- tetragonal BaBe2PAs (I4mm): HSE06 calculated Eg 0.73 eV
- rock-salt BaO (Fm-3m), +3% shear strain between [001] and [110]: HSE06 calculated Eg 3.32 eV [experiment: unstrained BaO (Fm-3m): band gap 3.8 eV]
- Sn2Si3Ge3 (Pm): PBEsol calculated Vickers hardness (empirical relation) 6.288 GPa, polycrystalline P-wave velocity 5.146 km s⁻¹, transverse sound velocity vt of the polycrystalline aggregate 3.017 km s⁻¹, θD from the mean sound velocity 342.9 K
- orthorhombic Li2RbPSe2S2 (Fmm2): r2SCAN static dielectric constant ε0 7.4